Computed values

According to r2SCAN, orthorhombic Mn$_{8}$Si [Cmcm] has a mass density of 6.71 g/cm³, a formation energy with respect to competing phases of 41 meV atom⁻¹, a cohesive energy E$_{c}$ of 3.47 eV atom⁻¹ and a density of states at the Fermi level of 0.52 per eV per atom.
At the r2SCAN+rVV10 level, hexagonal Y$_{2}$PtPS [P6$_{3}$/mmc] (spin-restricted) shows a mass density of 7.26 g/cm³, a cohesive energy E$_{c}$ of 6.13 eV atom⁻¹ and a density of states at the Fermi level of 0.448 per eV per atom.
At the r2SCAN level, trigonal In$_{5}$Ge$_{3}$ [P$\bar{3}$] shows a mass density of 6.42 g/cm³, a cohesive energy E$_{c}$ of 2.93 eV atom⁻¹ and a density of states at the Fermi level of 0.29 per eV per atom.
At the r2SCAN level, orthorhombic ZnAl$_{2}$Si$_{2}$ [Cmcm] shows a mass density of 3.33 g/cm³, a cohesive energy E$_{c}$ of 3.57 eV atom⁻¹ and a density of states at the Fermi level of 0.217 per eV per atom.
Measurements on CrO2 (rutile, P42/mnm) find a density of 4.89 g/cm³ (X-ray density). At the r2SCAN+U level, orthorhombic CrO$_{2}$ [Pbcn] shows a mass density of 4.96 g/cm³ and a density of states at the Fermi level of 0.211 per eV per atom.
At the r2SCAN level, cubic LiIrZnH$_{6}$ [F$\bar{4}$3m] shows a mass density of 6.55 g/cm³ and a cohesive energy E$_{c}$ of 2.93 eV atom⁻¹.
According to r2SCAN+U+rVV10, orthorhombic Ni$_{2}$Sc$_{5}$SbO$_{12}$ [I2$_{1}$2$_{1}$2$_{1}$] has a mass density of 4.74 g/cm³.
At the r2SCAN+rVV10 level, hexagonal CrRuTe$_{3}$ [P$\bar{6}$m2] shows a mass density of 7.26 g/cm³, a formation energy with respect to competing phases of 170 meV atom⁻¹, a cohesive energy E$_{c}$ of 3.84 eV atom⁻¹ and a density of states at the Fermi level of 0.54 per eV per atom.